Computed values

With AM05, we obtain for hexagonal K6AgAuO2 [#187] a formation energy of -0.62 eV/atom. With revTPSS, we obtain for tetragonal TaCo2B2 [#139] (remark: doubtful: it includes the strain energy of another functional's geometry) a formation energy of -0.62 eV/atom. With HSE06, we obtain for CoPt3 [C2/m] a formation energy of -0.33 eV/atom. Calculations on cubic MgHfPd2 [#225] with SevenNet-0 (machine-learned potential) yield a formation energy of -0.72 eV/atom. With r2SCAN+D3(BJ)-ATM, we obtain for monoclinic Sc2AgP2O [#12] a formation energy of -1.69 eV/atom. With PBEsol, we obtain for Cu2InAlTe4 [I-42m] a formation energy of -0.25 eV/atom. With PET-OMAD-S (machine-learned potential), we obtain for CrB-type NbB a formation energy of -0.84 eV/atom. Calculations on monoclinic KZrAsO5 [#15] with PBEsol yield a formation energy of -2.30 eV/atom. Calculations on tetragonal Ca3Ga2O6 [#139] with MACE-MPA-0 (machine-learned potential) yield a formation energy of -2.57 eV/atom. Calculations on CuPt-ordered GaP0.5As0.5 with RPA@r2SCAN yield a formation energy of -0.47 eV/atom. With MS1, we obtain for YCuSSe [P3m1] a formation energy of -1.38 eV/atom. Calculations on tetragonal CaSc2In3 [#123] with vdW-DF-cx (remark: doubtful: it includes the strain energy of another functional's geometry) yield a formation energy of -0.48 eV/atom. With r2SCAN, we obtain for monoclinic Pb6S5Se [#12] a formation energy of -0.69 eV/atom. With PBEsol, we obtain for rhombohedral Cu2TiBr6 [#148] (remark: doubtful: it includes the strain energy of another functional's geometry) a formation energy of -0.89 eV/atom. With PET-MAD-S 1.6 (machine-learned potential), we obtain for antiperovskite Lu3AlC a formation energy of -0.59 eV/atom. With PBEsol, we obtain for triclinic Mg2BeHgZn2Te4S2 [#1] a formation energy of -0.62 eV/atom. With r2SCAN, we obtain for monoclinic YCuAg [#12] a formation energy of -0.29 eV/atom. Calculations on rhombohedral MgCd4Se3Te2 [#160] with PBEsol yield a formation energy of -0.59 eV/atom. Calculations on NiPt2Pd [P4/mmm] with r2SCAN+rVV10 yield a formation energy of -0.12 eV/atom. Calculations on HfRhCuAl [F-43m] with MS0 yield a formation energy of -0.72 eV/atom. With r2SCAN, we obtain for Rb4CdP2 [R-3m] a formation energy of -0.44 eV/atom. With r2SCAN+D4, we obtain for ZnCd3In2P2N8 [P1] (remark: doubtful: it includes the strain energy of another functional's geometry) a formation energy of -0.31 eV/atom. Calculations on monoclinic Nb2Ni3Pt [#5] with PBEsol yield a formation energy of -0.38 eV/atom. With RPA@r2SCAN, we obtain for hexagonal ScCu2 [#191] a formation energy of -0.19 eV/atom. With r2SCAN+D3(BJ)-ATM, we obtain for cubic WAl [#221] a formation energy of 0.36 eV/atom. With optPBE-vdW, we obtain for tetragonal Cs2Mg2SbBi [#99] a formation energy of -0.60 eV/atom. Calculations on CuAgGe4P6 [Cm] with HSE06 yield a formation energy of -0.06 eV/atom. Calculations on Ti2Al3Ag3 [Pm] with LDA (remark: doubtful: it includes the strain energy of another functional's geometry) yield a formation energy of -0.22 eV/atom. Calculations on monoclinic CdMgZn3S2Te3 [#8] with PBEsol yield a formation energy of -0.65 eV/atom. With LDA, we obtain for Ca2Ge3 [C2/m] (remark: doubtful: it includes the strain energy of another functional's geometry) a formation energy of -0.36 eV/atom. Calculations on orthorhombic La3BiAs2 [#71] with r2SCAN yield a formation energy of -1.63 eV/atom. With r2SCAN, we obtain for rhombohedral Sc2NS [#160] a formation energy of -2.08 eV/atom.